DFT results

## α-cristobalite SiO2(101) with 4.9 single silanols per nm², reaction O-SiMe3* + SiH2(NEt2)2 → O-SiH2(NEt2)* + SiMe3(NEt2) (inhibitor's displacement; following O-H* + SiMe3(NMe2) → O-SiMe3* + HNMe2; the grafted Si is bonded to one O of the surface), 1.63 nm² cell
rev-vdW-DF2//r²SCAN+rVV10 results
remark: not checked against measurements
binding energy before reaction (negative if bound): -0.92 eV
reaction energy with both reactants and products at infinite separation: -0.04 eV
E(adsorbed products) − E(separated reactants), before desorption: -0.56 eV
desorption energy E_des (gaseous product): 0.52 eV

## Cl-covered Si(001)-2×1, strained by +3.0% in its plane, reaction SiCl2(g) + Cl* → SiCl3* (insertion in a surface bond) at a surface Si atom, 2.51 nm² cell
r²SCAN+rVV10 results
remark: not checked against measurements
binding energy before reaction (negative if bound): -0.27 eV
overall reaction energy, from the separated reactants to the product: -1.84 eV